When an H atom (of a hydroxyl; nearest O at 1.006 and 1.62 Å; its O has Zn at 2.12 Å (which has 4 O), In at 2.24 Å (6 O), In at 2.26 Å (5 O)) at interstitial H (charge -1; as a hydroxyl; nearest metals Zn at 2.6 Å, Zn at 2.6 Å, In at 2.6 Å, In at 2.8 Å and In at 2.8 Å) in a-In–Ga–Zn–O with cation ratio In:Ga:Zn = 2:1:3 is calculated with LAK on r2SCAN geometries (remark: such values missed their lab check, which had only other elements; a learned potential made the glass; it may ionize in a larger cell; metals trap two of the electrons, and in HSE06 such forms are almost never as stable as charge +1; includes a lasting rearrangement of the glass), the C_Q (e²qQ/h) of ²H is 0.176 MHz and the electric-field-gradient (EFG) asymmetry η is 0.06.